Calculated properties

Ru (P63/mmc), Pd solute–vacancy exchange jump into a neighboring Ru site, 2.64 Å jump with fractional vector 0.33, 0.67, 0.5
functional: DFT (PBEsol)
remark: not checked against measurements
migration barrier: 2.03 eV

Rh (Fm-3m), Ru solute–vacancy exchange jump into a neighboring Rh site, 2.69 Å jump with fractional vector 0, 0.5, 0.5
functional: r2SCAN meta-GGA
remark: not checked against measurements; not relaxed in its magnetic state
migration barrier: 2.12 eV

Mo (Im-3m), Re solute–vacancy exchange jump into a neighboring Mo site, 2.73 Å jump with fractional vector 0.5, 0.5, 0.5
functional: r2SCAN meta-GGA
remark: not checked against measurements
migration barrier: 1.60 eV

Ta (Im-3m), Ag solute–vacancy exchange jump into a neighboring Ta site, 2.86 Å jump with fractional vector 0.5, 0.5, 0.5
functional: DFT (PBEsol)
remark: not checked against measurements
migration barrier: 0.94 eV

Au (Fm-3m), Sn solute–vacancy exchange jump into a neighboring Au site, 2.92 Å jump with fractional vector 0, 0.5, 0.5
functional: DFT (PBEsol)
remark: not checked against measurements
migration barrier: 0.47 eV

Zr4Al3 (P6/mmm), single Zr self-diffusion hop by the vacancy mechanism, 3.4 Å jump with fractional vector 0.33, 0.67, 0.24, from the 2e Zr site to the 2d Zr site
functional: RPBE
remark: not checked against measurements
migration barrier: 1.62 eV
reverse migration barrier: 2.98 eV

Ag (Fm-3m), jump of one solute Ta atom into a neighboring Ag vacancy, 2.9 Å jump with fractional vector 0, 0.5, 0.5
functional: RPBE
remark: not checked against measurements; not relaxed in its magnetic state
migration barrier: 0.84 eV

Al (Fm-3m), Zn solute–vacancy exchange jump into a neighboring Al site, 2.83 Å jump with fractional vector 0, 0.5, 0.5
functional: r2SCAN meta-GGA
remark: not checked against measurements
migration barrier: 0.43 eV